## hydrolysis of the Si–C bond of SiF3-CH3 (a low-k organosilicate cluster model) in aqueous solution, 1 further explicit water, in pure water, associative path
ωB97M-V/C-PCM//B3LYP-D4 results
remark: this method missed its lab check; a structure keeps a stray imaginary mode
G_rel of the 1st TS (forming Si–O bond, 25 °C, zero at separated reactants): 33.5 kJ/mol

## AlCl2I adsorbed on the Al/Cu-terminated (001) surface of η2-CuAl, indexed with b < c < a
r²SCAN+rVV10//rev-vdW-DF2 results
remark: the same calculation in rev-vdW-DF2 missed its lab check on binding energies
harmonic-oscillator adsorption free energy at 10 Pa, 200 °C: -1.06 eV
harmonic-oscillator adsorption free energy at 10 Pa, 300 °C: -0.79 eV
harmonic-oscillator adsorption free energy at 10 Pa, 400 °C: -0.52 eV

## Si0.5Ge0.5(100) with each Si–Ge dimer capped by OH at Si and H at Ge, alternating sides along the row, etch step (*Ge)(*GeH)(*Si)Si(OH) + HF(g) + HF(g) → (*Ge)(*Si)SiF(OH) + *GeH2 + HF(g) (HF breaking the Si-Ge dimer bond, with a second HF as the proton's relay), at the Si that starts bonded to O at 1.66, Si at 2.36, Ge at 2.40 and Ge at 2.46 Å, whose 2.46 Å bond breaks, 1.22 nm² cell
HSE06-D3(BJ)//r²SCAN+rVV10 with a ωB97M-V cluster correction results
remark: r2SCAN+rVV10 missed its lab check on barriers; a higher saddle may lie on the way; one random arrangement of the alloy
activation energy Ea with respect to the adsorbed reactant state: 1.82 eV

## alpha-alumina (space group R-3c, no. 167), Zn incorporated on the Al sublattice adjacent to the O vacancy (Zn_Al–V_O), charge 0, spin 1/2, about C1 symmetry, nucleus: Al with 5 O at 1.83 to 1.95 Å, 3.09 Å from the atom with the most spin
DD-PBE0 on HSE06 geometries results
²⁷Al quadrupolar coupling constant: 7.10 MHz
Voronoi spin population of the atom: 0.197 electrons

## O vacancy in the interfacial region between HfO2 and the Ga-terminated GaAs(001) substrate, 1.1 Å into the amorphous HfO2 from interface 2, the lower cation-terminated (001) face of GaAs against HfO2, at a site bonded to 1 Ga + 2 Hf
HISS results
remark: one site in one model; shallow levels aren't counted; includes a wider rearrangement of the stack; the defect moves or rebonds away from this site; a lower structure may be missing
thermodynamically stable charge state for all Fermi levels in the GaAs gap: 2 e

## t-Hf0.25Zr0.75O2:Al (P42/nmc) with 12.5% Al on the cation sublattice and 3.12% charge-compensating V_O on the O sublattice, stress-free, one quasi-random Zr21Hf7Al4O62 cell
r²SCAN+rVV10 results
remark: not checked against measurements; the tetragonal cell is distorted, and is tetragonal only on average
mean high-frequency relative permittivity: 4.76

## heavily beryllium-doped BP (F-43m, 2.7×10²¹ dopant atoms/cm³ on 6.25% of the boron sites), periodic array of neutral dopants, at the undoped r2SCAN lattice, no spin-orbit coupling
HSE06 on r²SCAN geometries results
remark: not checked against measurements
folding-corrected band slope dE/dk at the Fermi surface relative to the undoped band's: 1
retained spectral weight (unfolded band, Fermi surface): 81 %
projection of the band onto Be atoms at the Fermi surface: 6.1 %
pre-doping band weight on the replaced atom at EF: 2.7 %

## wurtzite AlN (space group P63mc), Si on Al's site next to Y on Al's site, charge +1, atom: Y with 5 N at 2.15 to 2.88 Å, part of the defect
PBEsol ΔSCF on r²SCAN geometries results
remark: such values missed their lab check, which had only other elements
Y 3d core-level shift with respect to Y_Al in the 0 charge state: 0.58 eV